Simulation summary

Q: What does DD-PBE0 on HSE06 geometries give for a defect pair of a P substitutional on Si and a N monovacancy (PSi–VN) in beta-Si$_3$N$_4$ (charge +1, spin 1/2, on the N site with 3 Si at a mean 1.74 Å, about C1 symmetry, nucleus: Si with 4 N at 1.72 to 1.75 Å, 2.91 Å from the atom with the most spin) (remark: this charge is never the stable one; the isotropic part lacks core polarization)?
A: The ²⁹Si a$_{iso}$ is -22.3 MHz and the anisotropic ²⁹Si hyperfine constant b (A∥ = a + 2b) is -2.00 MHz.

Task: estimate the r²SCAN on HSE06 geometries result for Hf in an interstitial position (Hf$_\text{i}$) in diamond cubic Si [Fd-3m] (charge 0, spin 1, about C3v symmetry, nucleus: Si with 4 Si at 2.34 to 2.46 Å and 1 Hf at 2.77 Å, 2.77 Å from the atom with the most spin, mean of 3 alike) (remark: the ground state is unsure; sensitive to the k-mesh; the isotropic part lacks core polarization).
Answer: ²⁹Si a$_{iso}$ -4.94 MHz and anisotropic ²⁹Si hyperfine constant b (A∥ = a + 2b) -5.93 MHz

Q: What does DD-PBE0 on HSE06 geometries give for a defect pair of a Ti substitutional on Si and a C monovacancy (TiSi–VC) in 4H-SiC (4H polytype, charge -1, spin 1/2, on the hexagonal site of C and the quasi-cubic site of Si, about Cs symmetry, nucleus: Si with 3 C at 1.89 to 1.92 Å, 2.75 Å from the atom with the most spin, mean of 2 alike) (remark: the isotropic part lacks core polarization)?
A: The ²⁹Si a$_{iso}$ is -147 MHz and the anisotropic ²⁹Si hyperfine constant b (A∥ = a + 2b) is -19.0 MHz.

Q: What does PBEsol on HSE06 geometries give for a Si substitutional on Zr (SiZr) in monoclinic ZrO$_2$ (charge -1, spin 1/2, about C1 symmetry, nucleus: Si with 3 O at 1.66 to 1.69 Å, part of the defect and with the most spin) (remark: the isotropic part lacks core polarization)?
A: The ²⁹Si a$_{iso}$ is -1504 MHz and the anisotropic ²⁹Si hyperfine constant b (A∥ = a + 2b) is -53.3 MHz.

Q: What does DD-PBE0 on HSE06 geometries give for a defect pair of a C substitutional on Si and a F substitutional on O (CSi–FO) in alpha-quartz SiO$_2$ [P3$_2$21] (charge 0, spin 1/2, about C1 symmetry, nucleus: Si with 4 O at 1.61 to 1.64 Å, 2.66 Å from the atom with the most spin) (remark: the isotropic part lacks core polarization)?
A: The ²⁹Si a$_{iso}$ is -5.34 MHz and the anisotropic ²⁹Si hyperfine constant b (A∥ = a + 2b) is -1.50 MHz.